{"formula": "monoclinic indium gallium zinc oxide", "sg": "P2/m", "case": "Se_O defect, Ga and Zn ordered in rows, charge +3, spin 1/2, on the O site with 1 Ga and 3 In at a mean 2.15 Å, about C1 symmetry, nucleus: In with 6 O at 2.15 to 2.27 Å, 3.2 Å from the atom with the most spin", "xc": "PBEsol on HSE06 geometries", "remark": "this charge is never the stable one", "indium-115 quadrupole coupling constant eQV_zz/h [MHz]": 190, "spin density integrated over the atom's Voronoi cell [electrons]": -0.002}
{"formula": "wurtzite GaN with Sc on 4.17% of the cation sites", "case": "stress-free, one quasi-random Ga46Sc2N48 cell", "xc": "PBEsol", "remark": "not checked against measurements", "stiffened longitudinal acoustic velocity along c [km/s]": 7.82}
{"formula": "Ru(0001) with its terrace covered by 6.0 Cl per nm²", "case": "etch step *RuCl + *Cl → RuCl2(g) (the Ru is an adatom, and takes Cl from the terrace), 1.01 nm^2 surface supercell", "xc": "RPBE//r²SCAN+rVV10", "remark": "not checked against measurements; its electronic state is in doubt; the open-shell product is less sure", "overall activation energy with desorption included, taken as the largest climb from any state to a later one [eV]": 2.62}
{"formula": "wurtzite Al0.67Sc0.33N with 6.25% Mg on the cation sublattice compensated by V_N on 2.08% of N sites", "case": "zero stress, one Al29Sc16Mg3N47 special quasirandom structure (SQS), single-domain", "xc": "r²SCAN", "remark": "the same calculation in r2SCAN+rVV10 missed its lab check", "piezoelectric coefficient d33 [pm/V]": 25.6, "piezoelectric coefficient d31 [pm/V]": -8.9, "piezoelectric coefficient d15 [pm/V]": -2.6, "thin-film piezoelectric coefficient d33,f along c, substrate-clamped [pm/V]": 13.86}
{"formula": "gaseous ScOBr⁻", "case": "doublet, anion of: bromooxoscandium", "xc": "ωB97X-D3(BJ)", "ω_harm (mode 1 of 3, numbered by increasing wavenumber) [cm^-1]": 139, "ω_harm (mode 2 of 3, numbered by increasing wavenumber) [cm^-1]": 260, "ω_harm (mode 3 of 3, numbered by increasing wavenumber) [cm^-1]": 946}
{"formula": "wurtzite-structure AlN containing 16.7 at.% magnesium and 8.33 at.% tantalum relative to total cations", "case": "uniform switching path through layered-hexagonal, (0001) film, ε_biax = +3%, one quasirandom Al36Mg8Ta4N48 cell", "xc": "LDA", "remark": "not checked against measurements", "polarization switching barrier [meV per formula unit]": 87.5, "relative energy of the reversed state (initial state = 0, dopants not redistributed) [meV per formula unit]": 5.7, "switched charge density along c divided by two (Ps) [μC/cm²]": 109.0}
{"formula": "free-standing monolayer 1T-PtS2", "xc": "r²SCAN+rVV10 with spin–orbit coupling", "remark": "such values missed their lab check", "energy of the top of the valence band, referenced to the vacuum level [eV]": -6.60}
{"formula": "unimolecular gas-phase decomposition of Cu(O2CH) to Cu + O2CH", "xc": "ωB97M-V//ωB97X-D3(BJ)", "remark": "not checked against measurements", "energy required to break the bond at T = 0 K [eV]": 3.69}
{"formula": "cubic palladium", "sg": "Fm-3m", "case": "bound vacancy–sulfur pair, S coordinated by 8 Pd, vacancy formation energy included, S from H2S releasing H2", "xc": "r²SCAN", "remark": "not checked against measurements; run without spin, though r2SCAN would give the crystal moments", "dissolution energy neglecting zero-point vibrations [eV]": 0.24, "zero-point-corrected energy of solution ΔE_sol [eV]": 0.14}
{"formula": "amorphous In-Ga-O with In:Ga = 1:1", "case": "O atom (bonded to 2 In and 1 Ga; 3.60 Å from the defect) at interstitial H (charge -1; as a hydroxyl; nearest metals Ga at 2.4 Å, In at 2.6 Å, Ga at 2.9 Å, Ga at 3.0 Å and Ga at 3.1 Å)", "xc": "r²SCAN", "remark": "not checked against measurements; a learned potential made the glass; metals trap two of the electrons, and in HSE06 such forms are almost never as stable as charge +1; includes a lasting rearrangement of the glass; without the cell's charged background, about 0.2 eV higher per unit of positive charge; with the core hole its sign may differ", "O 1s XPS binding energy shift (initial-state approximation) referenced to the mean of all O sites in the defect-free film [eV]": -0.23, "O 1s BE shift (initial state only, same atom, defective minus pristine) [eV]": -0.04}
{"formula": "Ga-doped polar orthorhombic Hf0.5Zr0.5O2 (Pca2₁) with Ga on 6.25% of cation sites and charge-compensating vacancies on 1.56% of O sites", "case": "-3% biaxially strained (001) film, disorder represented by a single Hf15Zr15Ga2O63 SQS, concerted polarization flip along the tetragonal pathway", "xc": "r²SCAN+rVV10", "mean anion displacement relative to the cations [angstrom]": 0.542, "path-averaged effective charge of an anion [e]": -2.07}
{"formula": "one F atom replacing one O atom in amorphous In-Ga-Zn oxide (In:Ga:Zn atomic ratio 3:1:2)", "case": "on a fourfold-coordinated O site with Zn (1.96, 2.05 Å) and In (2.11, 2.31 Å) neighbors in the defect-free host", "xc": "HSE06 (relaxed in HSE06)", "remark": "a learned potential made the glass; not checked against measurements; one site in one model", "reaction energy for filling the oxygen vacancy with ½F2 (charge state 0 → +1, Fermi level at the CBM, negative if favorable) [eV]": -4.74, "reaction energy for filling the oxygen vacancy with ½F2 (charge state +2 → +1, Fermi level at the CBM, negative if favorable) [eV]": -4.20}